DFT results

| crystal | space group | theory | bulk modulus [GPa] |
|---|---|---|---|
| NbWS<sub>3</sub>Se | P3m1 | PBE+D3(BJ) | 60 |
| SnSi<sub>3</sub>C<sub>4</sub> | P-43m | DFT (PBE) | 186 |
| Mg8Si3Ge | Pm-3m | DFT (PBE) | 54 |
| Zn<sub>3</sub>CdTe<sub>2</sub>Se<sub>2</sub> | Fmm2 | PET-MAD-S 1.6 (machine-learned potential) | 49 |
| Al<sub>5</sub>NbC<sub>6</sub> | C2/m | MACE-MPA-0 (machine-learned potential) | 173 |
| K<sub>3</sub>BiO<sub>3</sub> | P2<sub>1</sub>3 | MACE-MPA-0 (machine-learned potential) | 23 |
| Cd<sub>4</sub>HgTeSe<sub>4</sub> | Cm | PET-OMat-S+D3(BJ) (machine-learned potential) | 47 |
| CuZnS<sub>2</sub> | P3m1 | PET-MAD-S 1.6 (machine-learned potential) | 81 |